Calculated properties

At the HSE06 level, near-interfacial V_O defect with one F atom added, a-SiO2 on a-InGaZnO4 (depth in a-InGaZnO4 = 1.3 Å, relative to interface 1) (remark: one site in one model; not checked against measurements) shows a binding energy of F relative to a free F atom (positive if bound), charge state +1 before and after binding of 5.91 eV.

At the r2SCAN level, a Si dangling bond (backed by two Si and one O) with added F near the interface of La-doped HfO2/SiO2 on Si(001) (0.5 Å into the Si from interface 1, the upper (001) face of Si against SiO2) (remark: one site in one model; the site was built around H, so may be tight; a lower structure may be missing; not checked against measurements) shows a binding energy of F relative to a free F atom (positive if bound), charge state 0 before and after binding of 6.30 eV, an energy gained on binding a free fluorine atom when the Fermi level lies at the valence band maximum of silicon of 6.30 eV, a F detachment energy to a free atom (electron chemical potential at Si midgap, positive if bound) of 6.30 eV and a binding energy relative to an isolated F atom with the Fermi level at the Si conduction band minimum (positive = bound) of 6.30 eV.